First-principles data

With DFT (r2SCAN), we obtain for Al<sub>3</sub>ZnIr<sub>2</sub>Ca<sub>2</sub> (space group Cm) an unscreened Drude plasma energy of 4.36 eV, a lowest unscreened intraband plasma energy over electric-field directions of 1.82 eV, a lowest plasmon energy of 14.69 eV, a LSPR quality factor −ε′/ε″ (λ = 633 nm) of 0.52, a solar absorptivity of the opaque material of 40 % and a luminous transmittance T<sub>lum</sub> for a 10 nm thin film of 38 %.

Calculations on Pt<sub>6</sub>RhZr (space group P4/mmm) with DFT (r2SCAN) yield a local magnetic moment on Rh of 0.95 μB.